Simulation summary

At the RPBE level, an isolated Ta adatom on Al(110) (remark: the same calculation in r2SCAN+rVV10 missed its lab check on barriers; the adatom is metastable, as it's lower once it enters or rearranges the surface; it may sink or react before it hops) shows a minimum activation energy for surface diffusion by hopping of 2.139 eV.

According to RPBE, an isolated Fe adatom on Ta(110) (remark: the same calculation in r2SCAN+rVV10 missed its lab check on barriers; functionals disagree on its spin) has a minimum activation energy for surface diffusion by hopping of 0.463 eV.